First-principles data

crystal  symmetry  system  functional  remark  result
As7GaIn7P  P1, No. 1  neutral In monovacancy (V_In) (site 3 of 7), 32 atoms per supercell  r²SCAN  -  average outward movement of the atoms coordinating the defect site -0.133 Å; max. displacement of host atoms 0.462 Å
Al3AsPSb  P3m1, No. 156  neutral As monovacancy (V_As) (site 2 of 2), 48 atoms per supercell  r²SCAN  -  average outward movement of the atoms coordinating the defect site -0.386 Å; max. displacement of host atoms 1.129 Å
CuNiSb2Sr2  P-6m2, No. 187  neutral Ni monovacancy (V_Ni), 24 atoms per supercell  r²SCAN  -  average outward movement of the atoms coordinating the defect site 0.104 Å; max. displacement of host atoms 0.104 Å
GeRh2SiSr  I4mm, No. 107  neutral Rh monovacancy (V_Rh), 25 atoms per supercell  r²SCAN  -  average outward movement of the atoms coordinating the defect site -0.193 Å; max. displacement of host atoms 0.297 Å
Cd5Se2Te3  Imm2, No. 44  neutral Te monovacancy (V_Te) (site 2 of 2), 30 atoms per supercell  HSE  -  average outward movement of the atoms coordinating the defect site -0.106 Å; max. displacement of host atoms 0.906 Å
Mo2W5  R-3m, No. 166  neutral W-on-Mo antisite defect (W_Mo), 28 atoms per supercell  r²SCAN  -  average outward movement of the atoms coordinating the defect site 0.002 Å; max. displacement of host atoms 0.003 Å
CsKNa2Te2  P4mm, No. 99  neutral Na monovacancy (V_Na), 24 atoms per supercell  r²SCAN  -  average outward movement of the atoms coordinating the defect site 0.107 Å; max. displacement of host atoms 0.165 Å
Mo2NbW  P4/mmm, No. 123  neutral Nb monovacancy (V_Nb), 32 atoms per supercell  r²SCAN  -  average outward movement of the atoms coordinating the defect site -0.040 Å; max. displacement of host atoms 0.040 Å
NbRu3Ge2  P4/mmm  neutral Ru vacancy (13-fold site), 24-atom cell  r²SCAN  -  average outward movement of the atoms coordinating the defect site -0.033 Å; max. displacement of host atoms 0.098 Å
AlB2P2As  P21  neutral B vacancy (next to 4 P), 48-atom cell  r²SCAN  -  average outward movement of the atoms coordinating the defect site -0.156 Å; max. displacement of host atoms 1.000 Å
MgHg3Zn2S6  Cm  neutral Hg-on-Zn antisite (site 2 of 2), 36-atom cell  HSE  -  average outward movement of the atoms coordinating the defect site 0.165 Å; max. displacement of host atoms 0.170 Å
LiAg3I4  I-42m  neutral Ag vacancy (site 1 of 2), 32-atom cell  r²SCAN  -  average outward movement of the atoms coordinating the defect site -0.131 Å; max. displacement of host atoms 0.132 Å
PtAuGa2  P-3m1  neutral Pt vacancy, 36-atom cell  r²SCAN  -  average outward movement of the atoms coordinating the defect site -0.079 Å; max. displacement of host atoms 0.121 Å
AgAu15In4  P4/mmm, No. 123  neutral Au-on-In antisite defect (Au_In) (site 1 of 2), 40 atoms per supercell  r²SCAN  -  average outward movement of the atoms coordinating the defect site -0.009 Å; max. displacement of host atoms 0.033 Å
Cu3Ir4O12  Im-3, No. 204  neutral Cu-on-Ir antisite defect (Cu_Ir), 38 atoms per supercell  r²SCAN  -  average outward movement of the atoms coordinating the defect site 0.040 Å; max. displacement of host atoms 0.179 Å
CoFe7  Pmmm, No. 47  neutral Co monovacancy (V_Co), 32 atoms per supercell  r²SCAN  -  average outward movement of the atoms coordinating the defect site -0.099 Å; max. displacement of host atoms 0.119 Å
TaNb2MoCo12  I4mm  neutral Mo-on-Nb antisite (site 1 of 2), 32-atom cell  r²SCAN  -  average outward movement of the atoms coordinating the defect site -0.030 Å; max. displacement of host atoms 0.032 Å
SnGeSi3  C2/m  neutral Si vacancy (next to 1 Ge and 3 Sn), 30-atom cell  GGA-PBEsol  -  average outward movement of the atoms coordinating the defect site -0.406 Å; max. displacement of host atoms 0.429 Å
CrMnRh6  P-6m2  neutral Rh vacancy (site 2 of 2), 24-atom cell  r²SCAN  -  average outward movement of the atoms coordinating the defect site -0.033 Å; max. displacement of host atoms 0.056 Å
ScTe4Tl2Y  P2/m, No. 10  neutral Tl-on-Y antisite defect (Tl_Y), 32 atoms per supercell  r²SCAN  -  average outward movement of the atoms coordinating the defect site 0.061 Å; max. displacement of host atoms 0.076 Å
As2Ga3InN2  Cmm2, No. 35  neutral Ga monovacancy (V_Ga) (site 2 of 2), 32 atoms per supercell  r²SCAN  doubtful: the result may have an error that comes from the set-up or the analysis  average outward movement of the atoms coordinating the defect site 0.309 Å
AlGe7Zr4  C2, No. 5  neutral Al-on-Ge antisite defect (Al_Ge) (site 2 of 5), 48 atoms per supercell  r²SCAN  -  average outward movement of the atoms coordinating the defect site 0.004 Å; max. displacement of host atoms 0.052 Å
anti-CdCl2-type CY2  -  neutral Y monovacancy (V_Y), 36 atoms per supercell  r²SCAN  -  average outward movement of the atoms coordinating the defect site 0.294 Å; max. displacement of host atoms 0.319 Å
Cd4Hg4S5Te3  Pm  neutral Hg vacancy (site 2 of 4), 32-atom cell  r²SCAN  -  average outward movement of the atoms coordinating the defect site -0.303 Å; max. displacement of host atoms 0.374 Å